Q: What does r2SCAN with the RPA's correction give for a neutral vacant N site in hexagonal Ti2SiN (space group P63/mmc)?
A: The RPA-corrected nitrogen vacancy formation energy is 3.84 eV.

Task: estimate the r2SCAN meta-GGA result for trigonal GaY7Lu8O24 (space group P-3m1).
Answer: D_calc 7.19 g/cm^3, formation energy ΔEcp relative to the most competing phases 129 meV per atom and atomisation energy per atom 6.99 eV per atom

Q: What does r2SCAN+rVV10 give for AgHg2AlS4 (space group I-42m)?
A: The cell volume per atom is 23.2 Å³/atom.

Task: estimate the r2SCANh result for tetragonal VAl8Ga7Ag16S32 (space group I-4) (remark: the magnetic order is undecided).
Answer: largest atomic magnetic moment 1.69 μ_B and volume magnetization μ0M 0.02 T

Q: What does r2SCAN+rVV10 give for monoclinic CdMg2Se3 (space group Cc)?
A: The D_calc is 4.12 g/cm^3, the formation energy ΔEcp relative to the most competing phases is 14 meV per atom and the atomisation energy per atom is 3.38 eV per atom.

Task: estimate the r2SCAN meta-GGA result for orthorhombic NiCu2O3(001) (space group Pmmn).
Answer: r²SCAN adsorption energy of H -0.22 eV

Q: What does r2SCAN meta-GGA give for rhombohedral Sn3Bi2Te6(0001) (space group R-3m)?
A: The γ_surf is 0.04 J m⁻².

Task: estimate the r2SCAN meta-GGA result for cubic silicon dicarbodiimide (Si(CN2)2) (space group Pn-3m).
Answer: D_calc 1.23 g/cm^3, formation energy ΔEcp relative to the most competing phases 222 meV per atom and atomisation energy per atom 5.79 eV per atom